monoclinic Sc-Hf-Zr compound ScHf3Zr6 (C2/m) / r2SCAN / states at Fermi level with spin-orbit coupling: 0.91 per eV per atom / cohesive energy with spin-orbit coupling: 5.52 eV/atom
monoclinic AuVTe4 (gold vanadium telluride) (P2/m) / r²SCAN+rVV10 / nearest neighbours (Au–Te): 2.68 Å / nearest neighbours (V–Te): 2.77 Å
monoclinic RbScAs2O7 (P2_1/c) / r2SCAN / mean Bader charge (Rb): 0.90 e / mean Bader charge (Sc): 2.21 e / mean Bader charge (As): 2.85 e / mean Bader charge (O): -1.26 e
orthorhombic Ca4Ni13C4 (calcium nickel carbide) (Cmmm) / r2SCAN / magnetic moment: 0.00 μB/atom
La2Pt3ZnP4 (P-4m2) / r2SCAN / nearest neighbours (Pt–P): 2.42 Å / nearest neighbours (Zn–P): 2.51 Å / nearest neighbours (La–P): 3.19 Å
tetragonal Ba2Mg2SnSi (barium magnesium tin silicide) (P4mm) / r2SCAN / calculated band gap: 0.00 eV
hexagonal Ti4ZnInN2 (titanium zinc indium nitride) (P-6m2) / r2SCAN / reflectance (450 nm): 50 % / reflectance (550 nm): 53 % / reflectance (633 nm): 49 % / reflectance (650 nm): 49 %
Li2PbCdO4 (I-42m) / r2SCAN / electron effective mass: 0.26 m_e
NaMn(CO3)(PO4) (P21) / r²SCAN+U / mean spins with what they induce (Mn): 3 μB
monoclinic BaLaI4 (barium lanthanum iodide) (C2/c) / r²SCAN+rVV10 / colour CIELAB (L*): 42 / colour CIELAB (a*): 3 / colour CIELAB (b*): 0.00 / colour CIELAB (C*): 3
Ni7AlGe2 (I4/mmm) / r2SCAN / field gradient Vzz (Al): -0.65 ×10²¹ V/m² / field gradient's asymmetry (Al): 0.00 / quadrupole coupling size (Al): 2.31 MHz / highest NQR line (Al): 0.694 MHz / field gradient Vzz (Ge): -0.11 ×10²¹ V/m² / field gradient's asymmetry (Ge): 0.00
monoclinic Ga2TeS2 (Cc) / r²SCAN+rVV10 / electron density of states mass: 0.59 m_e / effective density of conduction states at 300 K: 1.1e+19 per cm³ / distance to the next conduction band: 0.00 eV / hole mass: 0.95 m_e / hole density of states mass: 1.5 m_e / effective density of valence states at 300 K: 4.5e+19 per cm³
orthorhombic GdCo2CmO6 (Pmc2_1) / r²SCAN+U / hole mass (along b): 4.0 m_e / hole mass (along c): 11 m_e / hole mass (along a): 28 m_e
YCo2Al2 (I4/mmm) / r2SCAN / nearest neighbours (Co–Co): 2.17 Å / nearest neighbours (Co–Al): 2.45 Å / nearest neighbours (Y–Co): 3.05 Å
hexagonal Zr3Ti2Si3 (zirconium titanium silicide) (P6_3/mcm) / r2SCAN (remark: metallic, and in good metals electrons carry most of the heat) / bulk over shear modulus: 1.43 / longitudinal sound speed: 7.06 km/s / transverse sound speed: 4.25 km/s / mean sound speed: 4.70 km/s / Debye temperature: 539 K / minimum lattice thermal conductivity: 1.3 W/(m K)
orthorhombic MgPb2As2 (magnesium lead arsenide) (Cmc2_1) / r²SCAN+rVV10 / mean Bader basin volume (Mg): 6.9 Å³ / mean Bader basin volume (Pb): 29.5 Å³ / mean Bader basin volume (As): 34.9 Å³
KTc(SO4)2 (R-3) / r2SCAN / magnetic moment: 0.17 μB/atom
monoclinic Ni8Si2As (C2/m) / r2SCAN / mean Bader charge (Ni): -0.12 e / mean Bader charge (Si): 0.59 e / mean Bader charge (As): -0.22 e
tetragonal Fe-Ga compound Fe3Ga (I4/mmm) / r2SCAN / absorption of a small sphere in water (400 to 700 nm): 16 μm²/μm³ / absorption of a small sphere in water (700 to 1350 nm): 6.4 μm²/μm³
trigonal KTlGeF6 (P312) / r²SCAN shifted to the HSE06 gap / refractive index at long wavelengths: 1.49 / electronic permittivity: 2.21 / refractive index at 589 nm: 1.50 / birefringence at long wavelengths: 0.008 / birefringence at 589 nm: 0.008 / Abbe number: 48
TlUBr6 (Cc) / r²SCAN+rVV10 shifted to the HSE06 gap / onset of direct absorption at 1 per μm: 3.34 eV / calculated onset above band gap: 0.58 eV / onset of direct absorption at 10 per μm: 3.51 eV / direct absorption at 589 nm: 0.00 per μm / efficiency of an ideal solar cell 0.5 μm thick by direct absorption: 2.0 %
Na2TlTiBr6 (P1) / r²SCAN+U+rVV10 / mean spins with what they induce (Ti): 1 μB
PdAuZnAl (P4mm) / r2SCAN / unscreened plasma energy of free electrons: 8.41 eV / least unscreened plasma energy over polarisations: 8.26 eV / lowest plasmon: 16.08 eV / plasmonic quality −ε1/ε2 at 633 nm: 2.1 / sunlight absorbed by an opaque piece: 23 % / daylight through a 10 nm film: 50 %
tetragonal ReOBr4 (I4/m) / r²SCAN+rVV10 / formation energy: -0.67 eV/atom